Compound; Space group; System; Functional; Remark; Result
monoclinic HfO2; P21/c, #14; Sn on the Hf site adjacent to C on the O site (Sn(Hf)–C(O)), 4-fold Hf-coordinated O site, mean distance 2.20 Å, total magnetic moment 2 μB for q = 0 and 1 μB for q = -1, metastable configuration for q = 0; r2SCAN; "one charge is never the lowest (negative U); such values missed their lab check"; emission linewidth at 0 K for electron capture by the 0 charge state 0.49 eV
wurtzite AlN; -; Tc on the Al site (Tc(Al)), total magnetization (μB): 0 for q = 0, 1 for q = -1, metastable minimum for q = -1; r2SCAN; such values missed their lab check; photoluminescence linewidth at 0 K for recombination of a valence-band hole with the defect in charge state -1 0.55 eV